compound  symmetry  method  remark  mixing enthalpy with respect to Pm-3m Pt3Sn and Pm-3m Pt3Pb [meV/atom]
Pt6SnPb  P4/mmm  rSCAN  doubtful: it includes the strain energy of another functional's geometry  1.173
Pt12SnPb3  No. 229  DFT (r2SCAN)  -  0.904